Calculated properties

AlMoTi2 in No. 123 | MACE-MPA-0 (machine-learned potential) | arithmetic mean of the Voigt and Reuss shear moduli 69.51 GPa | VRH Young's modulus 178.5 GPa | elastic stiffness constant C11 233.1 GPa | elastic stiffness constant C12 107.8 GPa | elastic stiffness constant C13 88.05 GPa | elastic stiffness constant C33 208.8 GPa
AgPd6Fe2, thin (001)-oriented layer, about 8 Å thick, orientation given in the ordered crystal's axes, with manganese in place of the outermost iron | HSE | electronic density of states near the Fermi level (within about 0.2 eV) 0.307 states/eV per atom | spin polarization around the Fermi energy -35.44 % | largest atomic spin magnetic moment 4.494 μB
Ba2Pd3In in R-3m, neutral In-on-Ba antisite, 24-atom cell, from the pure elements | DFT-LDA (remark: doubtful: it includes the strain energy of another functional's geometry) | defect formation enthalpy ΔH_f 0.6 eV
Heusler SnRu2Cr | r²SCAN (remark: not the ground state) | magnetic moment per atom 0.5 μB/atom
Cs2As3 in No. 69, Pb substitutional on As (Pb_As) (site 2 of 2), substitution level 1/18 | GGA-PBEsol (remark: doubtful: the moment doesn't fit the electron count, so bands are partly filled on this k-mesh) | net magnetic moment of the simulation cell (spin only) 0.556 μB | largest atomic spin magnetic moment 0.065 μB
Ti3Ta5C8 in No. 21, W substitutional on Ti (W_Ti) (site 2 of 2), substitution level 1/6 | HSE | substitutional energy 2.6 eV
Be2Zn2Te3S in Cm | DSH | computed band gap 2.2 eV
Sn2Fe4U in No. 136, (100) surface, 7.1 Å thick film | r²SCAN (remark: doubtful) | vacuum work function 4.3 eV
Sn2Ge5 in No. 2, Sb substitutional on Ge (Sb_Ge) (site 2 of 5), substitution level 1/20 | DFT-LDA | electronic density of states near the Fermi level (within about 0.4 eV) 0.166 states/eV per atom
PdSeI2 in No. 2, (010) surface, 6.3 Å thick film | HSE | vacuum work function 5.8 eV
AlSc2Y3N6 in No. 12 | r²SCAN | smallest interatomic separation 2.229 Å
WO3 in P-421m | HSE06@PBE | computed largest eigenvalue gap in the neighborhood of the Fermi level 2.815 eV | computed HOMO-LUMO gap 2.815 eV [measured: WO3 (phase not stated): band gap = 2.8 eV (orthorhombic)]
ordered Zr0.5Ti0.5Se2 in No. 10, Mg substitutional on Ti (Mg_Ti), substitution level 1/4 | r2SCAN+rVV10 | substitutional energy 2.1 eV
Mn3Na2Cl8 in No. 166, O substitutional on Cl (O_Cl) (3-fold site), substitution level 1/16 | PBEsol+U | net magnetic moment of the simulation cell (spin only) 29 μB | largest atomic spin magnetic moment 4.725 μB
Sc7SnGeTe2 in Cm | PET-OMat-S (machine-learned potential) | transverse wave speed c_T in a polycrystalline solid 2.600 km/s | Debye temperature (elastic) 301.7 K
Ir2SrP2 in No. 145, Fe substitutional on Ir (Fe_Ir) (site 1 of 2), substitution level 1/18 | mBEEF (remark: doubtful: it includes the strain energy of another functional's geometry) | substitutional energy 1.0 eV
Ga8Te3Se5 in Cm | r2SCAN-L (remark: doubtful: it includes the strain energy of another functional's geometry) | heat of formation -0.5 eV per atom
ordered Sc0.5In0.5N in No. 115, C substitutional on N (C_N), substitution level 1/16 | GGA-PBEsol | net magnetic moment of the simulation cell (spin only) 1 μB | largest atomic spin magnetic moment 0.534 μB
Ni2PdFe2Mn in No. 123, (110) surface, 5.5 Å thick film | BEEF-vdW | magnetic moment per atom 1.9 μB/atom
IrHfSr2O6 in No. 12, neutral native Sr interstitial (Sr_i), 30-atom supercell | HISS | net magnetic moment of the simulation cell (spin only) 1 μB | largest atomic spin magnetic moment 0.595 μB
Sc4As3Te in No. 194 | PET-OMat-S (machine-learned potential) | elastic stiffness constant C44 60.16 GPa | ν_H 0.243
FeZrSb in No. 186, (11-20) surface, 4.3 Å thick film | GGA-PBEsol | average nearest-neighbor distance 2.633 Å | vertical distance between the film's topmost and bottommost nuclei 2.979 Å | smallest interatomic separation 2.593 Å
SnZnY in No. 194, In substitutional on Sn (In_Sn), substitution level 1/12 | r2SCAN+SOC (remark: doubtful: it includes the strain energy of another functional's geometry) | substitutional energy 0.3 eV
AuPtTi in No. 107, (110) surface, 4.7 Å thick film | r2SCAN+SOC (remark: doubtful: it includes the strain energy of another functional's geometry) | E_surf 1.5 J m⁻²
HgAs2 in P-3m1 | GGA-PBEsol | lowest optical phonon frequency at Γ (imaginary shown as negative) 61.76 1/cm
hexagonal GaInO3 in No. 194, W substitutional on In (W_In), substitution level 1/8 | r²SCAN (remark: doubtful: the moment doesn't fit the electron count, so bands are partly filled on this k-mesh) | net magnetic moment of the simulation cell (spin only) 2.871 μB | largest atomic spin magnetic moment 1.615 μB
WNbTa2S8 in No. 187, neutral Nb on the Ta site (Nb_Ta), 36-atom supercell | DFT-LDA | electronic density of states near the Fermi level (within about 0.4 eV) 0.512 states/eV per atom
Fe-langasite Sr3Fe3Si2NbO14, Sb substitutional on Si (Sb_Si), substitution level 1/6 | r2SCAN+rVV10 (remark: not the ground state; doubtful: it includes the strain energy of another functional's geometry) | substitutional energy 6.4 eV
MoW4Nb in No. 156, (11-20) surface, 9.0 Å thick film | MS-B86bl (remark: doubtful) | electronic density of states near the Fermi level (within about 0.2 eV) 0.647 states/eV per atom
CrMo3Ta2C6 in No. 156, Si substitutional on C (Si_C) (site 1 of 6), substitution level 1/24 | r²SCAN | electronic density of states near the Fermi level (within about 0.4 eV) 0.447 states/eV per atom
NiCsBr3 in No. 194, (11-20) surface, 14.8 Å thick film | HSE | electron affinity χ 3.5 eV
Sn2Pd4Ca in No. 140 | GGA-PBEsol | electronic density of states near the Fermi level (within about 0.4 eV) 0.402 states/eV per atom | arithmetic mean of the Voigt and Reuss shear moduli 24.58 GPa | VRH Young's modulus 69.04 GPa | elastic stiffness constant C11 147.3 GPa | elastic stiffness constant C12 96.46 GPa | elastic stiffness constant C13 108.3 GPa